Computed values

PdGaSn [Pnma, no. 62] / DFT (r2SCAN) / avg. Bader vol. (Pd) 19.4 Å³ / avg. Bader vol. (Ga) 17.3 Å³ / avg. Bader vol. (Sn) 22.8 Å³
Pa2NpO6 [P-3m1, no. 164] / r2SCAN+U / avg. Bader vol. (Pa) 15.7 Å³ / avg. Bader vol. (Np) 17.6 Å³ / avg. Bader vol. (O) 12.5 Å³
CaAuSi2 [P21/m, no. 11] / DFT (r2SCAN) / avg. Bader vol. (Ca) 13.6 Å³ / avg. Bader vol. (Au) 25.5 Å³ / avg. Bader vol. (Si) 19.6 Å³
Ti2Ni2AlSb [I-42d] / DFT (r2SCAN) / avg. Bader vol. (Ti) 11.0 Å³ / avg. Bader vol. (Ni) 20.8 Å³ / avg. Bader vol. (Al) 9.4 Å³ / avg. Bader vol. (Sb) 24.4 Å³
Cr3N2 [I4/mmm, no. 139] / DFT (r2SCAN) / avg. Bader vol. (Cr) 10.1 Å³ / avg. Bader vol. (N) 9.8 Å³
CsCeSnSe4 [P21/m, no. 11] / r2SCAN+rVV10 / avg. Bader vol. (Cs) 39.2 Å³ / avg. Bader vol. (Ce) 21.9 Å³ / avg. Bader vol. (Sn) 19.5 Å³ / avg. Bader vol. (Se) 37.8 Å³
NbV2Sn [P4/mmm, no. 123] / DFT (r2SCAN) / avg. Bader vol. (Nb) 17.9 Å³ / avg. Bader vol. (V) 13.5 Å³ / avg. Bader vol. (Sn) 23.0 Å³
PbB5O7F3 [Cmc21, no. 36] / DFT (r2SCAN) / avg. Bader vol. (Pb) 20.4 Å³ / avg. Bader vol. (B) 1.3 Å³ / avg. Bader vol. (O) 14.9 Å³ / avg. Bader vol. (F) 15.5 Å³
KPdBrF2 [Cmcm, no. 63] / DFT (r2SCAN) / avg. Bader vol. (K) 19.3 Å³ / avg. Bader vol. (Pd) 15.7 Å³ / avg. Bader vol. (Br) 27.6 Å³ / avg. Bader vol. (F) 15.5 Å³
Sr11Ca [P4/mmm, no. 123] / DFT (r2SCAN) / avg. Bader vol. (Sr) 53.8 Å³ / avg. Bader vol. (Ca) 79.3 Å³
SrI2-type CaCl2 / DFT (r2SCAN) / avg. Bader vol. (Ca) 13.4 Å³ / avg. Bader vol. (Cl) 30.9 Å³
RhBi4Te [C2/c, no. 15] / r2SCAN+rVV10 / avg. Bader vol. (Rh) 18.3 Å³ / avg. Bader vol. (Bi) 29.9 Å³ / avg. Bader vol. (Te) 36.4 Å³